[rev-vdW-DF2] Ru(hfac)2(CO)2 adsorbed on Ru(0001) precovered with 0.6 hfac per nm², 1.59 nm² cell, hfac: hexafluoroacetylacetonate (remark: an adsorbed state may be short-lived): longest carbon-fluorine bond length in the adsorbate = 1.39 Å